## otherwise hydrogen-saturated 2×1 silicon (001) surface, band of the antisymmetric N-H stretch of NH2 bonded to Ge (one mode per cell) at the reacting site after the step NH3(g) → NH2* + H* (at the two atoms of one dimer (bare Ge and bare Ge)), 2.4 nm² surface cell
r2SCAN+rVV10 results
remark: the product may have lower forms
band position (harmonic approximation): 3570 1/cm
Morse-corrected vibrational frequency: 3411 1/cm
harmonic wavenumber after deuteration (H → D): 2631 1/cm

## hydroxylated (101) face of α-cristobalite SiO<sub>2</sub> with 4.9 OH nm⁻² present as single silanols, band of the antisymmetric In-C stretch of CH3 bonded to In (one mode per cell) at the reacting site after the step O-H* + InMe3 → O-InMe2* + CH4, 1.6 nm² surface cell
r2SCAN+rVV10 results
remark: such values missed their lab check in r2SCAN+rVV10; the product may have lower forms
band position (harmonic approximation): 535 1/cm
harmonic wavenumber after deuteration (H → D): 492 1/cm